| Formula | Space group | System | Method | Remark | Valence band maximum below the vacuum level [eV] |
|---|---|---|---|---|---|
| CdCl2-type CdBr2 | R-3m | sheet, 3 layers | HSE06 | - | 8.03 |
| (001)-oriented anticotunnite Na2S surface | - | 12.5 Å slab | PBEsol | - | 3.92 |
| (11-20)-oriented rhombohedral Ca2NI surface | R-3m | 7.5 Å slab | RPBE | - | 3.29 |
| monoclinic SnPt2S6 | C2/m | atomically thin sheet, 1-layer | r²SCAN+rVV10 | - | 6.43 |
| (001)-oriented orthorhombic ordered Si0.5Ge0.5 surface | Pmma | H-terminated 5.6 Å slab | PBEsol | - | 5.26 |
| Cu2WS4 | - | As substituting for S in a sheet, 12.5% As | PBEsol | doubtful | 5.47 |
| ZnS | - | (10-10) film, about 13 Å thick, with Se for the outermost S | PBE | - | 5.54 |
| (11-20)-oriented hexagonal CaCdAsBr surface | P-6m2 | 7.2 Å slab | PBEsol | - | 4.46 |
| (11-20)-oriented rhombohedral ordered AlP0.5As0.5 surface | R3m | 11.8 Å slab | PBEsol | - | 5.51 |
| scheelite-type LuVO4 | I41/a | (001) surface, 5.5 Å film | PBE | - | 7.40 |
| (11-20)-oriented rhombohedral In3Ga2P3As2 surface | R3m | 4.1 Å slab | PBEsol | - | 5.36 |
| (0001)-oriented 2H-Ge surface | - | H-terminated 16.8 Å slab | HSE06 | - | 4.57 |